## Sc₃In₂GaN₆ (space group P2/m)
GGA-PBEsol results
mean separation ⟨d⟩ between indium and its 6 closest neighbors: 2.273 Å
mean separation ⟨d⟩ between gallium and its 6 closest neighbors: 2.220 Å

## ScInGeSiO₇ (space group P1)
GGA-PBEsol results
cell volume per atom: 12.2 Å^3/atom